Calculated properties

Formula & System & Theory & Remark & Result \\
\hline
OH-terminated amorphous SiO2 (4.1 OH nm⁻²) & trimethylindium adsorbed, A = 1.45 nm² per cell & transition-state theory on rev-vdW-DF2//r²SCAN+rVV10 & not checked against measurements; one patch of a glass that a learned potential made; the slab has a lower form & log10 of the rate coefficient for molecular desorption in s⁻¹ at 150 °C 11.9 \\
NH2/NH-terminated amorphous Si3N4 (4.3 NH2/nm², 4.3 NH/nm²) & MoO2Cl2 adsorbed on a full inhibitor layer of CF3COOH (bound by CF3COOH + NH2* → C2O2F3* + NH3; 3.4 per nm²), A = 1.16 nm² per cell & transition-state theory on rev-vdW-DF2//r²SCAN+rVV10 & not checked against measurements; one patch of a glass that a learned potential made; the slab has a lower form; with estimated vibrations & log10 of the rate coefficient for molecular desorption in s⁻¹ at 250 °C 12.7 \\
clean (110) facet of W & HfCl4 adsorbed on a full inhibitor layer of acetic acid (bound by AcOH → C2H3O2* + ½ H2; 7.4 per nm²), less one molecule per cell,, A = 1.48 nm² per cell & transition-state theory on optB88-vdW//r²SCAN+rVV10 & not checked against measurements; a better pose may have been missed; with estimated vibrations & log10 of the rate coefficient for molecular desorption in s⁻¹ at 150 °C 12.2; log10 of the rate coefficient for molecular desorption in s⁻¹ at 250 °C 13.0 \\
OH-terminated amorphous Al2O3 (7.2 OH nm⁻²) & bis(tert-butylimido)bis(dimethylamido)molybdenum adsorbed on a full inhibitor layer of butylphosphonic acid (bound by BuPO3H2 + OH* → PC4H10O3* + H2O; 5.4 per nm²), A = 1.11 nm² per cell & transition-state theory on r²SCAN+rVV10 & not checked against measurements; crowded by its periodic images; one patch of a glass that a learned potential made; the reference layer relaxed to a lower form; the slab has a lower form; with estimated vibrations & log10 of the rate coefficient for molecular desorption in s⁻¹ at 150 °C 11.7 \\
OH-terminated amorphous HfO2 (6.7 OH nm⁻²) & tricarbonyl(trimethylenemethane)ruthenium adsorbed on a full inhibitor layer of butylphosphonic acid (bound by BuPO3H2 + OH* → PC4H10O3* + H2O; 3.3 per nm²), A = 1.19 nm² per cell & transition-state theory on rev-vdW-DF2//r²SCAN+rVV10 & not checked against measurements; one patch of a glass that a learned potential made; with estimated vibrations & log10 of the rate coefficient for molecular desorption in s⁻¹ at 150 °C 12.6 \\
Si(110), with one H on each top Si atom & GeH4 adsorbed, 1.25 nm² cell & transition-state theory on HSE06-D3(BJ)//r²SCAN+rVV10 & not checked against measurements & log10 of the rate coefficient for molecular desorption in s⁻¹ at 150 °C 12.3; log10 of the rate coefficient for molecular desorption in s⁻¹ at 250 °C 12.6; log10 of the rate coefficient for molecular desorption in s⁻¹ at 350 °C 12.7; log10 of the rate coefficient for molecular desorption in s⁻¹ at 450 °C 12.8 \\
clean (0001) facet of Ru & HfCl4 adsorbed on a full inhibitor layer of 1-hexyne (bound by BuCCH → C6H9* + ½ H2; 6.3 per nm²), less one molecule per cell,, A = 1.57 nm² per cell & transition-state theory on optB88-vdW//r²SCAN+rVV10 & not checked against measurements; with estimated vibrations & log10 of the rate coefficient for molecular desorption in s⁻¹ at 150 °C 11.9; log10 of the rate coefficient for molecular desorption in s⁻¹ at 250 °C 12.8 \\
clean TiN(100) surface & TiCl4 adsorbed on a full inhibitor layer of butanethiol (bound by BuSH → C4H9S* + ½ H2; 5.6 per nm²), less one molecule per cell,, A = 1.78 nm² per cell & transition-state theory on rev-vdW-DF2//r²SCAN+rVV10 & not checked against measurements; its electronic state is in doubt; the reference layer relaxed to a lower form; with estimated vibrations & log10 of the rate coefficient for molecular desorption in s⁻¹ at 150 °C 12.7 \\
hydroxylated m-ZrO2(-111) with 4.5 bridging OH/nm² & tetrakis(dimethylamido)hafnium adsorbed on a full inhibitor layer of trimethoxy(propyl)silane (bound by Si(nPr)(OMe)3 + H* → SiC5H13O2* + CH4O; 2.3 per nm²), A = 1.33 nm² per cell & transition-state theory on r²SCAN+rVV10 & not checked against measurements; with estimated vibrations & log10 of the rate coefficient for molecular desorption in s⁻¹ at 150 °C 12.4 \\
clean (111) facet of Cu & HfCl4 adsorbed on a full inhibitor layer of butylphosphonic acid (bound by BuPO3H2 → PC4H10O3* + ½ H2; 5.4 per nm²), less one molecule per cell,, A = 1.48 nm² per cell & transition-state theory on optB88-vdW//r²SCAN+rVV10 & not checked against measurements; the adsorbed precursor has a lower state, perhaps behind a barrier; the reference layer relaxed to a lower form; with estimated vibrations & log10 of the rate coefficient for molecular desorption in s⁻¹ at 150 °C 12.9 \\